First-principles data

CH₂CCO(ads) on Rh(111) by optB88-vdW//rev-vdW-DF2 (remark: the same calculation in rev-vdW-DF2 missed its lab check) → adsorption energy (negative if bound) -2.99 eV, formation energy (against CH4(g), H2O(g) and H2(g)) 3.45 eV
aqueous oxidation of the Si-Ge bond of SiH-Ge at a corner of a ten-atom cage cut from silicon and capped with H, as on a (111) face, with Si elsewhere (a cluster model of SiGe) by HO2⁻, explicit solvation by 3 extra waters, 1 molar etchant, oxidation in more than one elementary step by ωB97M-V/SMD//B3LYP-D4 (remark: this method missed its lab check) → Gibbs energy of the reactant complex relative to the separated reactants (25 °C) 18.7 kJ/mol, Gibbs energy of the first transition state relative to the separated reactants (Si-O forms, 25 °C) 34.9 kJ/mol, Gibbs energy of the intermediate relative to the separated reactants (adduct, 25 °C) 8.9 kJ/mol, Gibbs energy of the second transition state relative to the separated reactants (Ge-O forms, Si-Ge breaks and O-O breaks, 25 °C) 61.0 kJ/mol, Gibbs energy of the product complex relative to the separated reactants (25 °C) -385.8 kJ/mol
IGZO (space group P2/m, monoclinic), Au_Ga, Ga and Zn ordered in rows, charge 0, atom: Zn with 5 O at 1.91 to 2.42 Å, 3.7 Å from the defect by HSE06 ΔSCF on r2SCAN geometries (remark: such values missed their lab check, which had only other elements) → core-level Zn 2p binding-energy shift (relative to the perfect crystal) -0.28 eV
CH₃CCH(ads) on Ru(101̄1) by detailed balance with unit sticking on rev-vdW-DF2 (remark: this method missed its lab check on binding energies) → log10 of the desorption rate constant in s⁻¹ (200 °C) -17.6, log10 of the desorption rate constant in s⁻¹ (300 °C) -11.5, log10 of the desorption rate constant in s⁻¹ (400 °C) -7.3
isolated Sb atom on unsupported graphene with a divacancy whose rim has 4 C sites occupied by O, where the atom settles on the sheet by r2SCAN+rVV10 (remark: this method missed its lab check) → distance from the sheet's mid-plane 3.18 Å
interstitial O₂ molecule in a-GaZnO with Ga:Zn = 2:1, at a site next to a void, relaxing in charge state 0 to triplet O₂ with one O–Zn bond of 2.34 Å and the other O not bonded to any metal by HSE06 (remark: a learned potential made the glass; not checked against measurements, and a related check on crystals missed; one site in one model) → transition level below conduction band (-1/-2) 0.67 eV
amorphous In-Ga-Zn oxide (In:Ga:Zn = 1:3:6), Zn atom (bonded to 4 O; 2.28 Å from the defect) at interstitial H (charge -1; as a hydroxyl; nearest metals Zn at 2.3 Å, Zn at 2.4 Å, Ga at 2.4 Å, Zn at 2.7 Å and Zn at 2.9 Å) by r2SCAN (remark: not checked against measurements; a learned potential made the glass; metals trap two of the electrons, and in HSE06 such forms are almost never as stable as charge +1; without the cell's charged background, about 0.2 eV higher per unit of positive charge; with the core hole its sign may differ) → initial-state Zn 1s binding-energy shift (relative to its element's mean in the defect-free film) 0.27 eV, initial-state Zn 1s binding-energy shift (relative to the same atom without the defect) 0.28 eV
α-PbO₂ phase of TiO₂ with 2 germanium in place of titanium per 8 formula units, one quasi-random cell, stress-free, space group Pc by HSE06 on r2SCAN+rVV10 geometries (remark: not checked against measurements; the α-PbO2-type cell's phonons weren't tested) → calculated band gap 3.98 eV
gas-phase dissociative ionization e⁻ + nBuSH → CH3CH2CH2CH2S⁺ (rearranged) + H + 2 e⁻, parent molecule: 1-butanethiol by ωB97M-V//ωB97X-D3(BJ) (remark: not checked against measurements) → thermochemical threshold energy at 0 K 9.78 eV
gas-phase reaction HfCl3(OCH2CF3) → HfCl3 + OCH2CF3 by ωB97M-V//PBE0-D3(BJ) (remark: not checked against measurements) → bond dissociation enthalpy at 298 K 508.1 kJ/mol, Gibbs energy of reaction at 298 K and 1 bar 455 kJ/mol, Gibbs energy of reaction at 500 K and 1 bar 416 kJ/mol, Gibbs energy of reaction at 700 K and 1 bar 378 kJ/mol
bare (110) face of molybdenum, reaction GaCl3 → GaCl2* + Cl* at a full inhibitor layer of aniline (bound by aniline → C6H6N* + ½ H2; 2.6 per nm²), less one molecule per cell,, at a gas pressure of 10 Pa, in a 1.54 nm² simulation cell by transition-state theory on r2SCAN+rVV10 (remark: not checked against measurements; from a constrained structure, not a true saddle; other bonds change too; the top may be a constrained point on the way into the layer; with estimated vibrations) → log10 of the net rate per site in s⁻¹, ignoring competing reactions (150 °C) 0.0, log10 of the net rate per site in s⁻¹, ignoring competing reactions (250 °C) 2.5, log10 of the net rate per site in s⁻¹, ignoring competing reactions (350 °C) 3.9
hydroxylated wurtzite ZnO(0001), with 5.6 bridging OH per nm², surface O atom (bonded to Zn, and to Si of the adsorbate; accepting an H bond from O; 0.7 Å above the adsorbate-free surface's top heavy atom) beside reacted SiCl4 (split into Cl3Si (on O) and Cl (on Zn)), coverage 0.92 per nm² by r2SCAN ΔSCF on r2SCAN+rVV10 geometries (remark: its lab check passed, but had no case like this; the slab has an unscreened polarization field; the slab's own field lowers the top's lines by roughly 0.2 eV against the substrate's; other products may be lower) → core-level O 1s binding energy (from the vacuum level of the adsorbate-free surface, calibrated to one measured line) 534.31 eV, core-level O 1s binding-energy shift (relative to the substrate's own line) 1.03 eV, initial-state part of the O 1s shift (relative to the substrate's own line) 0.10 eV
the gas-phase dissociation Ru(CO)2(PH3) → Ru(CO)2 + PH3 by CCSD(T)//ωB97X-D3(BJ) (remark: not checked against measurements) → bond dissociation energy at 0 K 1.43 eV
HfO₂ in the tetragonal P42/nmc phase with 6.25% aluminum and 6.25% tantalum substitution on the cation sublattice, on a (001) polar-phase template at -2% epitaxial strain, in its own energetically favored orientation, one Hf₂₈Al₂Ta₂O₆₄ quasirandom configuration by r2SCAN (remark: not checked against measurements; the tetragonal cell is distorted, and is tetragonal only on average) → mean optical permittivity 4.62
the gas-phase dissociation Mg(NH2)(OiPr) → Mg(NH2) + OiPr by PBE0-D3(BJ)//ωB97X-D3(BJ) (remark: not checked against measurements) → bond dissociation energy at 0 K 3.89 eV
interstitial Ca solute atom in hydrogen-containing amorphous silicon nitride (SiN:H, 20% H), q = 0 e, averaged over the simulation cells by DD-PBE0 on r2SCAN geometries (remark: not checked against measurements; the glass is a bond-switching model; the guest binds to a flaw of the glass in some cells; a lower path may be missing) → barrier to migrate 10 Å from its lowest site 2.51 eV
diffusion of the O self-interstitial along the Σ5 (210)[001] symmetric tilt grain boundary in rock-salt MgO, defect charge -2 by DD-PBE0 (remark: not checked against measurements; no finite-size charge correction) → migration barrier (along [001]) 0.16 eV, migration barrier (along [1-20]) 1.84 eV, migration barrier in the easiest direction minus the bulk's -0.18 eV
La10Si8O3 (space group P6/mmm), r2SCAN structure by r2SCAN → product ρλ of resistivity and mean free path (constant mean free path, along a) 39.1 ×10⁻¹⁶ Ω m², product ρλ of resistivity and mean free path (constant mean free path, along c) 32.2 ×10⁻¹⁶ Ω m², product ρλ of resistivity and mean free path (constant mean free path, from the conductivity's mean over directions) 36.5 ×10⁻¹⁶ Ω m²
the gas-phase dissociative ionization e⁻ + GaH(NMe2)2 → Ga(NMe2)2 + H⁺ + 2 e⁻ by ωB97M-V//ωB97X-D3(BJ) (remark: not checked against measurements) → thermochemical threshold energy at 0 K 16.95 eV
interstitial hydrogen in amorphous indium gallium zinc oxide (In:Ga:Zn = 3:2:1), 174-atom cell, configuration 2 by HSE06 (relaxed in HSE06) + transition-state theory with r2SCAN prefactors (remark: a learned potential made the glass; the activation energy is too high, to judge by measurements) → log10 of the defect's diffusivity in cm²/s (charge +1, at 100 °C) -15.4, log10 of the defect's diffusivity in cm²/s (charge +1, at 200 °C) -12.5, log10 of the defect's diffusivity in cm²/s (charge +1, at 300 °C) -10.6, log10 of the defect's diffusivity in cm²/s (charge +1, at 400 °C) -9.3
gaseous MnO3Cl, name: chlorotrioxomanganese by ωB97X-D3(BJ) → Hirshfeld charge on the Mn atom 0.54 e, Hirshfeld charge on each O atom -0.16 e, Hirshfeld charge on the Cl atom -0.07 e
scandium trialuminide (space group Pm3̄m, cubic), exactly stoichiometric by RPBE + transition-state theory with r2SCAN vibrations (remark: the same calculation in r2SCAN missed its lab check on diffusion in compounds; a lower path may exist) → Arrhenius activation energy at 300 °C of the net-transport (not tracer) diffusivity of whole formula units 3.58 eV, log10 of the net-transport (not tracer) diffusivity of whole formula units in cm²/s at 100 °C -47.0, log10 of the net-transport (not tracer) diffusivity of whole formula units in cm²/s at 300 °C -30.1, log10 of the net-transport (not tracer) diffusivity of whole formula units in cm²/s at 400 °C -25.5
amorphous 2:1:2 indium-gallium-zinc oxide, O atom (neighbours Zn at 1.90 Å (which has 4 O), Zn at 2.05 Å (4 O), In at 2.14 Å (6 O); 2.98 Å from the defect) at an O vacancy (charge +2; the missing O was bonded to 1 In, 1 Ga and 1 Zn; nearest metals Zn at 2.3 Å, Ga at 2.7 Å, In at 3.0 Å, In at 3.1 Å and Ga at 3.4 Å), broadening = 1 eV, energy calibrated to expt. ZnO peak by r2SCAN with half a core hole (remark: not checked against measurements; a learned potential made the glass) → peak cross-section of the O K-edge absorption (1st of 3 peaks) 1.08 Mb, peak cross-section of the O K-edge absorption (2nd of 3 peaks) 0.98 Mb, peak cross-section of the O K-edge absorption (3rd of 3 peaks) 0.50 Mb
clean TiN(100), reaction [C6H6N]* + Ru(dmbd)(CO)3 → [C6H6N]Ru(dmbd)(CO)2* + CO (Ru(dmbd)(CO)3 = tricarbonyl(2,3-dimethylbutadiene)ruthenium) at a full inhibitor layer of aniline (bound by aniline → C6H6N* + ½ H2; 4.5 per nm²), less one molecule per cell,, cell footprint 1.78 nm² by rev-vdW-DF2//r2SCAN+rVV10 (remark: not checked against measurements) → reaction energy (from the separated reactants to the adsorbed products) 1.06 eV, reaction energy (from the separated reactants to the separated products) 1.17 eV
Cu substituting for Al at the coincidence interface of Al-terminated θ-CuAl2(001) with Ti(0001), substituting for Al 1.3 Å from the interface plane, one antisite atom per 1.08 nm², matched at 3:15 surface cells, rotated by 15°, Ti strained by 0.1% and -3.6% by r2SCAN (remark: not checked against measurements; an idealized interface, with no sites tried inside the Ti; the partner has distorted; may not be fully relaxed; the host has moments that may be an artifact; the interface was relaxed in a higher electronic state) → segregation energy from a substitutional site in bulk CuAl2 (negative if bound) -0.28 eV
bare Si0.5Ge0.5(100), with buckled dimers (p(2×2)) by PBEsol ΔSCF on r2SCAN+rVV10 geometries (remark: one random arrangement of the alloy) → core-level Si 2p3/2 binding energy (interior line, about 4 Å deep, from the vacuum level, calibrated to one measured line) 104.29 eV
wurtzite aluminum nitride, Cᵢ, lowest-energy structure taken separately for each charge by HSE06 (remark: the spin is unsure; not checked against measurements) → transition level above valence band (+1/0) 2.80 eV, pressure coefficient of the transition level's height above the valence band (+1/0) -1 meV/GPa, pressure coefficient of the transition level's depth below the conduction band (+1/0) 45 meV/GPa
4H-silicon carbide, Be_C, site 2a, first shell 4 × Si at 1.89 Å on average, μi = μi(elemental) by r2SCAN with HSE06 band edges (remark: not checked against measurements) → formation energy with Fermi level in mid gap 5.83 eV, most stable charge with Fermi level in mid gap 0.00 e
Ti-doped Pbcn Hf₀.₅Zr₀.₅O₂ (6.25 cat.% Ti), on a (001) polar-phase template at -1% epitaxial strain, in its own energetically favored orientation, one Hf₁₅Zr₁₅Ti₂O₆₄ quasirandom configuration by r2SCAN+rVV10 (remark: not checked against measurements) → energy relative to the polar Pca21 film 56.4 meV per formula unit
silanol-terminated SiO₂(101) in the α-cristobalite structure, αOH = 4.9 OH/nm² (single silanols only), reaction O-GaMe2* + NH3 → O-GaMe(NH2)* + CH4 (co-reactant's ligand exchange; following O-H* + GaMe3 → O-GaMe2* + CH4; the grafted Ga is bonded to one O and one OH of the surface), cell cross-section 1.63 nm² parallel to the surface by HSE06-D3(BJ)//r2SCAN+rVV10 (remark: not checked against measurements) → adsorption energy before reaction (negative if bound) -1.06 eV, reaction energy (from the separated reactants to the separated products) -0.36 eV, reaction energy (from the separated reactants to the separated products, at the best site found) -0.76 eV, reaction energy (from the separated reactants to the adsorbed products, before desorption) -0.52 eV, desorption energy of the gaseous product 0.16 eV
amorphous Ta2O5 with 4.7 OH per nm², Hf(NO3)4 adsorbed, 1.27 nm² cell by ωB97M-V//r2SCAN+rVV10 (remark: not checked against measurements; one patch of a glass that a learned potential made; the slab has a lower form) → molecular adsorption energy (negative if bound) -2.60 eV
reaction CrBr(g) → Cr(g) + Br(g) by PBE0-D3(BJ)//ωB97X-D3(BJ) (remark: not checked against measurements; includes a large, rough spin-orbit shift) → bond dissociation energy at 0 K 3.21 eV